First-principles data

When orthorhombic Ga2MoTi3 (Cmmm) is calculated with SevenNet-0 (machine-learned potential), the formation enthalpy is -0.48 eV/atom.
We ran N12 on monoclinic Ni6Zr3Hf (Cm) and found that its formation enthalpy is -0.40 eV/atom.
When BaPb2Sc4O9 (R-3m) is calculated with DFT-LDA (remark: doubtful: it includes the strain energy of another functional's geometry), the formation enthalpy is -3.26 eV/atom.
We ran r2SCAN meta-GGA on Cr3Pt5 (Cmmm) and found that its formation enthalpy is -0.32 eV/atom.
We ran optB88-vdW on YB4 (P4/mbm) (remark: doubtful: it includes the strain energy of another functional's geometry) and found that its formation enthalpy is -0.66 eV/atom. When it is measured, the formation enthalpy is -261.7 kJ/mol, or -0.5425 eV/atom (UB4 type, 298 K, reaction calorimetry with Pt).
When Sb2Se3S (Cm) is calculated with r2SCAN+D4 (remark: doubtful: it includes the strain energy of another functional's geometry), the formation enthalpy is -0.26 eV/atom.
We ran MS0 on tetragonal LuYLi2S4 (I-4m2) and found that its formation enthalpy is -2.00 eV/atom.
When Sn5SiC2 (Pm) is calculated with DFT (PBEsol), the formation enthalpy is 0.63 eV/atom.
When tetragonal TiNb2Ge2 (P4/mbm) is calculated with r2SCAN meta-GGA, the formation enthalpy is -0.62 eV/atom.
When orthorhombic GaCoGe (Pnma) is calculated with r2SCAN meta-GGA, the formation enthalpy is -0.08 eV/atom.
We ran optPBE-vdW on orthorhombic Ni2Cu2PdSc (Imm2) and found that its formation enthalpy is -0.39 eV/atom.
We ran MACE-MPA-0 (machine-learned potential) on hexagonal SnCr6NbGe5 (P-6m2) and found that its formation enthalpy is 0.02 eV/atom.
We ran r2SCAN+SOC on orthorhombic Si2CSn (Fmm2) (remark: doubtful: it includes the strain energy of another functional's geometry) and found that its formation enthalpy is 0.39 eV/atom.
We ran DFT-LDA on rhombohedral AgPt2Mg4 (R-3m) (remark: doubtful: it includes the strain energy of another functional's geometry) and found that its formation enthalpy is -0.59 eV/atom.
When ZnCdHg3S2Te3 (Pm) is calculated with DFT (PBEsol), the formation enthalpy is -0.27 eV/atom.
When tetragonal CsClF (I4/mmm) is calculated with vdW-DF2 (remark: doubtful: it includes the strain energy of another functional's geometry), the formation enthalpy is -2.19 eV/atom.